DFT results

HSE06 on r²SCAN geometries predicts that an In atom (bonded to 6 O at 2.07 to 2.41 Å) in amorphous indium gallium zinc oxide with an atomic ratio of In:Ga:Zn = 2:1:1 (defect-free, quenched sample 5) (remark: such values missed their lab check, which had only other elements; a learned potential made the glass) has a C_Q(¹¹⁵In) of 295 MHz. r2SCAN meta-GGA predicts that an In atom (bonded to 6 O; 3.85 Å from the defect) at an O vacancy holding one H (charge -1; as H on metal; the missing O was bonded to 3 In; nearest metals In at 1.4 Å, In at 1.9 Å, In at 2.3 Å, In at 3.1 Å and In at 3.8 Å) in amorphous In<sub>2</sub>O<sub>3</sub> (a-In<sub>2</sub>O<sub>3</sub>) (remark: such values missed their lab check, which had only other elements; a learned potential made the glass; metals trap two of the electrons, and in HSE06 such forms are almost never as stable as charge +1) has a C_Q(¹¹⁵In) of -288 MHz and an EFG asymmetry parameter η of 0.89. r²SCAN with semicore states predicts that an In atom (bonded to 5 O at 2.02 to 2.30 Å) in a-In-Ga-O (cation ratio In:Ga = 3:1) (defect-free, quenched sample 4) (remark: such values missed their lab check, which had only other elements; a learned potential made the glass) has a C_Q(¹¹⁵In) of -277 MHz. r²SCAN with semicore states gives an In atom (bonded to 6 O at 2.12 to 2.38 Å) in amorphous indium gallium zinc oxide with an atomic ratio of In:Ga:Zn = 3:1:2 (defect-free, quenched sample 2) (remark: such values missed their lab check, which had only other elements; a learned potential made the glass) a C_Q(¹¹⁵In) of 219 MHz. HSE06 on r²SCAN geometries gives an In atom (bonded to 6 O; to 5 O without the defect; 2.37 Å from the defect) at interstitial H (charge -1; as a hydroxyl; nearest metals In at 2.4 Å, In at 2.5 Å, In at 2.6 Å, Ga at 2.8 Å and In at 3.1 Å) in a-In-Ga-O (cation ratio In:Ga = 2:1) (remark: such values missed their lab check, which had only other elements; a learned potential made the glass; the structure isn't a minimum in HSE06; it may ionize in a larger cell; metals trap two of the electrons, and in HSE06 such forms are almost never as stable as charge +1) a C_Q(¹¹⁵In) of 191 MHz. LAK on r²SCAN geometries gives an In atom (bonded to 5 O; to 6 O without the defect; 2.54 Å from the defect) at an O vacancy (charge +2; the missing O was bonded to 3 In; nearest metals In at 2.1 Å, In at 2.3 Å, In at 2.5 Å, In at 2.9 Å and In at 3.4 Å) in amorphous In-Ga-Zn oxide (In:Ga:Zn = 10:1:1) (remark: such values missed their lab check, which had only other elements; a learned potential made the glass) a C_Q(¹¹⁵In) of 277 MHz. HSE06 on r²SCAN geometries predicts that an In atom (bonded to 6 O; 3.45 Å from the defect) at an O vacancy holding two H (charge 0; as two H on metals; the missing O was bonded to 3 In; nearest metals In at 2.1 Å, In at 2.1 Å, In at 2.1 Å, Ga at 3.2 Å and Zn at 3.7 Å) in amorphous indium gallium zinc oxide with an atomic ratio of In:Ga:Zn = 1:2:1 (remark: such values missed their lab check, which had only other elements; a learned potential made the glass) has a C_Q(¹¹⁵In) of 169 MHz. HSE06 on r²SCAN geometries gives an In atom (bonded to 5 O at 2.11 to 2.35 Å) in amorphous InGaZnO<sub>4</sub> cooled from the melt at 3 K/ps (defect-free, quenched sample 1) (remark: such values missed their lab check, which had only other elements; a learned potential made the glass) a C_Q(¹¹⁵In) of -212 MHz. LAK on r²SCAN geometries gives an In atom (bonded to 5 O; 3.48 Å from the defect) at an O vacancy holding one H (charge +1; as H on metal; the missing O was bonded to 4 Zn; nearest metals Zn at 1.8 Å, Zn at 1.8 Å, Zn at 2.4 Å, Zn at 2.9 Å and Zn at 3.1 Å) in a-In-Zn-O (cation ratio In:Zn = 1:5) (remark: such values missed their lab check, which had only other elements; a learned potential made the glass) a C_Q(¹¹⁵In) of -226 MHz. r2SCAN meta-GGA gives an In atom (bonded to 6 O; 2.38 Å from the defect) at interstitial H (charge -1; as a hydroxyl; nearest metals In at 2.4 Å, In at 2.5 Å, Ga at 2.8 Å, In at 2.9 Å and In at 3.0 Å) in a-In-Ga-O (cation ratio In:Ga = 1:1) (remark: such values missed their lab check, which had only other elements; a learned potential made the glass; it may ionize in a larger cell; metals trap two of the electrons, and in HSE06 such forms are almost never as stable as charge +1; includes a lasting rearrangement of the glass) a C_Q(¹¹⁵In) of -138 MHz and an EFG asymmetry parameter η of 0.45. HSE06 on r²SCAN geometries gives an In atom (bonded to 5 O; 3.57 Å from the defect) at an O vacancy (charge +2; the missing O was bonded to 1 In and 3 Zn; nearest metals Zn at 2.0 Å, In at 2.3 Å, Zn at 2.4 Å, Zn at 2.5 Å and In at 3.6 Å) in amorphous indium gallium zinc oxide with an atomic ratio of In:Ga:Zn = 5:1:6 (remark: such values missed their lab check, which had only other elements; a learned potential made the glass) a C_Q(¹¹⁵In) of -81 MHz. r2SCAN meta-GGA predicts that an In atom (bonded to 5 O; to 4 O without the defect; 3.32 Å from the defect) at interstitial H (charge +1; as a hydroxyl; nearest metals Zn at 2.5 Å, Zn at 2.5 Å, In at 2.7 Å, In at 2.9 Å and Zn at 3.1 Å) in amorphous In-Zn oxide (In:Zn = 1:2) (remark: such values missed their lab check, which had only other elements; a learned potential made the glass; includes a lasting rearrangement of the glass) has a C_Q(¹¹⁵In) of -160 MHz and an EFG asymmetry parameter η of 0.56. LAK on r²SCAN geometries gives an In atom (bonded to 6 O; 3.57 Å from the defect) at interstitial H (charge +1; as a hydroxyl; nearest metals In at 2.5 Å, In at 2.6 Å, In at 2.8 Å, Ga at 3.1 Å and In at 3.1 Å) in amorphous In-Ga-Zn oxide (In:Ga:Zn = 4:1:1) (remark: such values missed their lab check, which had only other elements; a learned potential made the glass) a C_Q(¹¹⁵In) of 119 MHz. LAK on r²SCAN geometries gives an In atom (bonded to 5 O; 2.99 Å from the defect) at interstitial H (charge -1; as H on metal; nearest metals Ga at 1.7 Å, In at 1.9 Å, In at 3.0 Å, Ga at 3.0 Å and In at 3.2 Å) in amorphous indium gallium zinc oxide with an atomic ratio of In:Ga:Zn = 2:1:2 (remark: such values missed their lab check, which had only other elements; a learned potential made the glass; usually not the lowest form at this charge) a C_Q(¹¹⁵In) of 162 MHz. LAK on r²SCAN geometries gives an In atom (bonded to 6 O; 3.75 Å from the defect) at interstitial H (charge -1; as H on metal; nearest metals In at 1.8 Å, In at 2.0 Å, In at 2.9 Å, In at 2.9 Å and In at 3.0 Å) in amorphous In-Zn oxide (In:Zn = 1:1) (remark: such values missed their lab check, which had only other elements; a learned potential made the glass; usually not the lowest form at this charge) a C_Q(¹¹⁵In) of -131 MHz. r2SCAN meta-GGA predicts that an In atom (bonded to 6 O at 2.11 to 2.32 Å) in amorphous In-Ga-Zn oxide (In:Ga:Zn = 3:2:1) (defect-free, quenched sample 2) (remark: such values missed their lab check, which had only other elements; a learned potential made the glass) has a C_Q(¹¹⁵In) of 211 MHz and an EFG asymmetry parameter η of 0.32. r2SCAN meta-GGA predicts that an In atom (bonded to 6 O at 2.06 to 2.64 Å) in amorphous indium gallium zinc oxide with an atomic ratio of In:Ga:Zn = 2:2:1 (defect-free, quenched sample 6) (remark: such values missed their lab check, which had only other elements; a learned potential made the glass) has a C_Q(¹¹⁵In) of -151 MHz and an EFG asymmetry parameter η of 0.56. LAK on r²SCAN geometries predicts that an In atom (bonded to 6 O; 3.67 Å from the defect) at interstitial H (charge -1; as H on metal; nearest metals In at 1.8 Å, Ga at 1.8 Å, In at 3.1 Å, Ga at 3.1 Å and In at 3.4 Å) in amorphous indium gallium zinc oxide with an atomic ratio of In:Ga:Zn = 3:1:1 (remark: such values missed their lab check, which had only other elements; a learned potential made the glass; usually not the lowest form at this charge; the sign means little, as η is near 1) has a C_Q(¹¹⁵In) of 169 MHz. HSE06 on r²SCAN geometries predicts that an In atom (bonded to 5 O; to 6 O without the defect; 3.31 Å from the defect) at interstitial H (charge -1; as H on metal; nearest metals Zn at 1.6 Å, Zn at 1.8 Å, In at 2.9 Å, Zn at 3.0 Å and In at 3.3 Å) in amorphous indium gallium zinc oxide with an atomic ratio of In:Ga:Zn = 1:1:4 (remark: such values missed their lab check, which had only other elements; a learned potential made the glass; usually not the lowest form at this charge) has a C_Q(¹¹⁵In) of 263 MHz. r²SCAN with semicore states gives an In atom (bonded to 5 O at 2.07 to 2.27 Å) (the lower in coupling of 2 such) in amorphous In-Zn oxide (In:Zn = 5:1) (defect-free, quenched sample 2) (remark: such values missed their lab check, which had only other elements; a learned potential made the glass) a C_Q(¹¹⁵In) of -120 MHz. r2SCAN meta-GGA predicts that an In atom (bonded to 5 O at 2.06 to 2.35 Å) in amorphous indium gallium zinc oxide with an atomic ratio of In:Ga:Zn = 5:1:3 (defect-free, quenched sample 4) (remark: such values missed their lab check, which had only other elements; a learned potential made the glass) has a C_Q(¹¹⁵In) of 160 MHz and an EFG asymmetry parameter η of 0.80. HSE06 on r²SCAN geometries gives an In atom (bonded to 5 O; 3.04 Å from the defect) at interstitial H (charge +1; as a hydroxyl; nearest metals Zn at 2.3 Å, Zn at 2.4 Å, Zn at 2.5 Å, Zn at 2.6 Å and Zn at 2.7 Å) in a-In-Zn-O (cation ratio In:Zn = 1:3) (remark: such values missed their lab check, which had only other elements; a learned potential made the glass) a C_Q(¹¹⁵In) of 109 MHz. LAK on r²SCAN geometries predicts that an In atom (bonded to 6 O at 2.11 to 2.28 Å) in amorphous indium gallium zinc oxide with an atomic ratio of In:Ga:Zn = 1:3:2 (defect-free, quenched sample 5) (remark: such values missed their lab check, which had only other elements; a learned potential made the glass) has a C_Q(¹¹⁵In) of 115 MHz. HSE06 on r²SCAN geometries gives an In atom (bonded to 5 O; 3.31 Å from the defect) at an O vacancy (charge 0; the missing O was bonded to 1 In and 2 Ga; nearest metals Ga at 1.6 Å, Ga at 1.7 Å, In at 2.2 Å, In at 3.3 Å and Ga at 3.5 Å) in a-In-Ga-O (cation ratio In:Ga = 1:2) (remark: such values missed their lab check, which had only other elements; a learned potential made the glass) a C_Q(¹¹⁵In) of -191 MHz.